Q: What does PBE give for orthorhombic Ta2O5 (tantalum oxide) (space group Cmmm, no. 65)?
A: The energy difference ΔE with respect to the Pmmn phase is 0.13 meV/atom.

Q: What does r2SCAN give for CoSi (space group P63/mmc) (remark: doubtful: it includes the strain energy of another functional's geometry)?
A: The energy difference ΔE with respect to the Pmmn phase is 554.9 meV/atom.

Q: What does rigid-ion Morse (force field) give for trigonal MgZnO2 (magnesium zinc oxide) (space group P3m1, no. 156)?
A: The energy difference ΔE with respect to the Pmmn phase is 95.17 meV/atom.

Task: estimate the r2SCAN result for hexagonal Ag3Sb (silver antimonide) (space group P-6m2, no. 187) (remark: doubtful: it includes the strain energy of another functional's geometry).
Answer: energy difference ΔE with respect to the Pmmn phase 126.5 meV/atom

Task: estimate the PBE result for HfZrO4 (space group I41/a) (remark: doubtful: it includes the strain energy of another functional's geometry).
Answer: energy difference ΔE with respect to the Pmmn phase -0.33 meV/atom

Q: What does LDA give for hexagonal Ni3Sb (nickel antimonide) (space group P6_3/mmc, no. 194) (remark: doubtful: it includes the strain energy of another functional's geometry)?
A: The energy difference ΔE with respect to the Pmmn phase is 15.02 meV/atom.